Computed values

SrZn3Sb3 [R-3] by r²SCAN (remark: doubtful) -> density of states within about 0.4 eV of the Fermi level 0.373 states/eV per atom
Mg19Sn2In3 [P1], far pair by TM -> density of states within about 0.4 eV of the Fermi level 0.417 states/eV per atom
La2Pd3AuP4 [P-4m2], neutral P-on-Au antisite, 40-atom cell by GGA-PBEsol -> density of states within about 0.4 eV of the Fermi level 0.355 states/eV per atom
BaPd4B [Pnma], Ag substituting for Pd (11-fold site), 1 in 16 by HSE03 -> density of states within about 0.4 eV of the Fermi level 0.255 states/eV per atom
Ti5Hf2C2N5 [P-1], neutral N vacancy (next to 6 Ti), 28-atom cell by HISS+SOC -> density of states within about 0.4 eV of the Fermi level 0.256 states/eV per atom
Mn2FeSi [I4/mmm] by DFT-LDA -> density of states within about 0.4 eV of the Fermi level 1.053 states/eV per atom, spin polarisation near the Fermi level 64.70 %, largest spin moment on one atom 2.113 μB
AlB3N3As [Pm, No. 6], substitutional C on the N site (CN) (site 3 of 3), sublattice concentration 1/12 by GGA-PBEsol -> density of states within about 0.4 eV of the Fermi level 0.106 states/eV per atom
L12 InNi3 by DFT-LDA -> density of states within about 0.4 eV of the Fermi level 1.232 states/eV per atom, spin polarisation near the Fermi level -22.29 %, largest spin moment on one atom 0.218 μB
InNiNb4C2 [P-6m2, No. 187], neutral In on the Nb site (InNb) (site 2 of 2), 32-atom host supercell by GGA-PBEsol -> density of states within about 0.4 eV of the Fermi level 0.521 states/eV per atom
CoRuMoTi3 [P4mm, No. 99], neutral Ru vacancy defect (VRu), 24-atom host supercell by HSEsol -> density of states within about 0.4 eV of the Fermi level 0.616 states/eV per atom, spin polarisation near the Fermi level 6.30 %, net spin moment of the cell 2.656 μB, largest spin moment on one atom 1.633 μB
HfTiGe4 [C2/m], Zr substituting for Ti, 1 in 6 by r²SCAN -> density of states within about 0.4 eV of the Fermi level 0.509 states/eV per atom
Ta2HfV2C5 [R3m, No. 160] by r²SCAN -> density of states within about 0.4 eV of the Fermi level 0.351 states/eV per atom